DFT results

tetragonal InGaTe2 (space group P4/mmm); LDA; near-Fermi-level density of states (DOS, window half-width ≈ 0.2 eV): 0.466 states/eV per atom; avg. Fermi velocity vF: 8.058 10⁵ m/s
orthorhombic Y2ZrIn2 (space group Immm); TM (remark: doubtful: it includes the strain energy of another functional's geometry); formation energy: -0.34 eV atom⁻¹
SnAs (space group P63/mmc); LDA (remark: doubtful); avg. Fermi velocity vF: 9.659 10⁵ m/s
trigonal Ti3S2Se4 (space group P3m1); LDA; formation energy: -1.31 eV atom⁻¹
trigonal Mg2SeTe (space group P3m1); PET-OMAD-S (machine-learned potential); single-crystal elastic constant C44: 10.42 GPa; Poisson's ratio (Voigt–Reuss–Hill average): 0.367; longitudinal sound speed in the polycrystalline material: 3.885 km/s; polycrystalline transverse sound velocity: 1.782 km/s; Debye temperature ΘD from the average sound velocity: 193.3 K
Ta2W2Nb (space group I4mm); HSE12s; atomic volume: 17.0 Å³/atom
monoclinic Ti2SiGe (space group P2/m); N12; atomic volume: 14.7 Å³/atom
tetragonal KMg4SbBi2 (space group P4/mmm); PET-OMAD-S (machine-learned potential); wavenumber of the lowest-lying optical phonon at the Brillouin zone centre (negative if imaginary): 43.64 cm-1